Simulation summary

Ca2LaAu2 (space group #127) | GGA-PBEsol | formation energy -0.6 eV/atom
Cr2Fe5(001) surface (space group #139), 9.6 Å thin film | r²SCAN (remark: doubtful) | largest spin moment on one atom 3.186 μB
HgSnSe(11-20) surface (space group #156), 10.3 Å thin film | GGA-PBEsol | ionization energy 4.4 eV
lanthanum polonide (LaPo) (space group #225) | GGA-PBEsol | volume 35 Å³/atom